Computed values

Formula & Space group & Theory & Remark & ΔH$_f$ [eV/atom] \\
\hline
KTaF$_6$ (potassium hexafluorotantalate(V)) & Fm$\bar{3}$m, No. 225 & MS2 & - & -3.1 \\
Pb6S5Se & C2/m & optB88-vdW & doubtful: it includes the strain energy of another functional's geometry & -0.7 \\
GaMg$_4$NbO$_8$ & F$\bar{4}$3m, No. 216 & r²SCAN & - & -2.9 \\
CsMgCuSe2 & Cmme & r²SCAN & - & -1.1 \\